First-principles data

We ran GGA-PBEsol on Sc4AsP3 (#221) and found that its average volume per atom is 18.5 Å³/atom.
When the (001) face of W2MoSi6 (#21) (film thickness 6.6 Å) is calculated with GGA-PBEsol, the specific surface energy is 2.33 J/m2.
When Zr substituting for Y (site 1 of 2) in Y3InN4 (R-3m) (1 in 12) is calculated with MACE-MPA-0+D3(BJ) (machine-learned potential), the ΔE_sub is 0.04 eV.
When the (100) face of SiSn (#44) (H-capped slab of thickness 4.2 Å) is calculated with GGA-PBEsol, the distance between the slab's top and bottom atomic planes, not counting H is 2.417 Å and the smallest separation between two non-hydrogen atoms is 2.334 Å.
We ran DFT-LDA on Y4Hf2TiSnO14 (#12) and found that its conduction-band effective mass is 1.56 mₑ.
We ran HSE06@PBE on the (100) face of Ga2PAs (#115) (film thickness 5.9 Å) and found that its CBM depth below vacuum is 4.69 eV.
When a two-dimensional structure of InGaS2 (#186) (layer count 2) is calculated with HSE06@PBE (remark: doubtful), the CBM depth below vacuum is 4.58 eV.
When MgAlB4 (#71) is calculated with GGA-PBEsol, the DOS within ~0.4 eV of EF is 0.140 states/eV per atom.
We ran r²SCAN on a neutral missing nitrogen atom (VN) (next to 1 Hf, 3 Ti and 2 Zr) in HfZrTi4N6 (#12) (relative to the pure elements, supercell of 24 atoms) and found that its formation energy E_f is 3.20 eV.
We ran RPBE on selenium substituting for chlorine (SeCl) in Sr2H2ClBr (#99) (substitution level 1/4) (remark: doubtful: it includes the strain energy of another functional's geometry) and found that its ΔE_sub is 2.74 eV.
When In substituting for Sn in CdSnSb2 (R3m) (1 in 7) is calculated with GGA-PBE, the DOS within ~0.4 eV of EF is 0.251 states/eV per atom.
When a (10-10) thin film of LiAg (t ≈ 8 Å, outermost Li atoms replaced with Au) is calculated with WC, the work function is 4.61 eV.
We ran GGA-PBE on the (001) face of rock-salt YSb (film thickness 15.3 Å) and found that its DOS within ~0.2 eV of EF is 0.144 states/eV per atom.
When a neutral O interstitial in In2AlGaO6 (R3) (40-atom cell) is calculated with GGA-PBEsol, the maximum host-atom displacement is 0.565 Å.
When gold substituting for copper (AuCu) (next to 2 Al, 6 Cu and 4 Ni) in NiCu2Al (#10) (12.5% Au-doped, at a (010) biaxial strain of +3.6% (ordered structure's axes)) is calculated with GGA-PBEsol, the DOS within ~0.4 eV of EF is 0.451 states/eV per atom.
We ran GGA-PBEsol on a neutral missing germanium atom (VGe) in GeSi2N4 (#9) (simulation box of 28 atoms) and found that its total spin magnetic moment of the cell is 4 Bohr magnetons and its maximum local spin moment is 0.455 Bohr magnetons.
When the (0001) face of Mo3InTe3 (#176) (film thickness 4.6 Å) is calculated with r²SCAN, the specific surface energy is 0.81 J/m2.
When TiCoGe (#157) is calculated with GGA-PBEsol, the formation energy from the elements is -0.67 eV/atom.
We ran GGA-PBEsol on a neutral As vacancy in In3PAs2 (I-4m2) (under -1.5% of biaxial strain in the (001) plane, 30-atom cell) (remark: doubtful) and found that its total spin magnetic moment of the cell is 0.306 Bohr magnetons and its maximum local spin moment is 0.017 Bohr magnetons.
When the (110) face of LaOBiTe2 (#129) (film thickness 4.2 Å) is calculated with r²SCAN (remark: doubtful: the cells may differ in a second way, such as a distortion that only some of them made, so their differences needn't come from the stated change), the ionization energy is 4.96 eV.
We ran GGA-PBE on the (100) face of Fe2InSb (#4) (film thickness 5.0 Å) and found that its net spin moment is 1.13 Bohr magnetons per atom.
When a two-dimensional structure of InGaSe2 (#160) (layer count 4) is calculated with PBEsol+D3, the calculated min. direct gap is 0.618 eV.
We ran vdW-DF-cx on a two-dimensional structure of W2S3Se (#6) (layer count 3) (remark: doubtful) and found that its CBM depth below vacuum is 4.33 eV.
We ran PBE+D3(BJ) on a (11-20) thin film of CdSiAs2 (film thickness ~8 Å, plane indexed on the ordered lattice, Sb replacing the outermost As atoms) and found that its ionization energy is 4.68 eV.